{"formula": "β-Si3N4(0001) with 6.0 OH and 6.0 NH per nm²", "case": "reaction O-H* + Ru(C6H6)(chd) → O-Ru(chd)(C6H6·H)* (Ru(C6H6)(chd) = (benzene)(1,3-cyclohexadiene)ruthenium), 1.50 nm² cell, gas at 10 Pa", "xc": "transition-state theory on optB88-vdW//r²SCAN+rVV10", "remark": "r2SCAN+rVV10 missed its lab check on sticking probabilities; a lower path may exist; the product can fall back, so it assumes a further step that takes 1 s; the slab has a lower form; with estimated vibrations", "log10 of the site-normalized net reaction rate in s⁻¹ at 150 °C, with competing channels neglected": -17.4, "log10 of the site-normalized net reaction rate in s⁻¹ at 250 °C, with competing channels neglected": -17.0, "log10 of the site-normalized net reaction rate in s⁻¹ at 350 °C, with competing channels neglected": -16.6, "log10 of the site-normalized net reaction rate in s⁻¹ at 450 °C, with competing channels neglected": -16.4}
{"formula": "bare Cu(111) slab", "case": "reaction Ru(EtCp)2 → C14H17Ru* + H* (by C-H scission; Ru(EtCp)2 = bis(ethylcyclopentadienyl)ruthenium) at a full inhibitor layer of 1,2-ethanedithiol (bound by ethanedithiol → C2H5S2* + ½ H2; 6.1 per nm²), less one molecule per cell,, 1.48 nm² cell, gas at 10 Pa", "xc": "transition-state theory on optB88-vdW//r²SCAN+rVV10", "remark": "not checked against measurements; assumes that the H is carried off; the inhibitors move aside, over an unknown barrier; the reference layer relaxed to a lower form; with estimated vibrations", "log10 of the site-normalized net reaction rate in s⁻¹ at 150 °C, with competing channels neglected": -9.5, "log10 of the site-normalized net reaction rate in s⁻¹ at 250 °C, with competing channels neglected": -7.8, "log10 of the site-normalized net reaction rate in s⁻¹ at 350 °C, with competing channels neglected": -6.6}